Formula & Space group & System & Functional & Result \\
\hline
AgNi & P4/mmm & +2.4% axial strain along [001] at fixed cross-section & LDA (VWN) & net magnetization 0.14 μB per atom \\
MgZn3O4 & Pm & - & GGA-PBEsol & energy relative to the ordered Pc structure 0.156 meV per atom \\
Cu4ICl3 & P-43m & -1% biaxial strain in the (111) plane & GGA-PBEsol & cell volume per atom 20.4 A^3/atom \\
Sr2NiBi2O6 & Cmce & - & PBE+U & lattice parameter a 5.238 Å; b-axis lattice constant 24.83 Å; c-axis lattice parameter 5.717 Å \\